Computed values

AgCuPS$_{4}$ (I$\bar{4}$), point defect Ge$_{P}$, 1 in 5 by PBEsol → substitutional energy 0.6 eV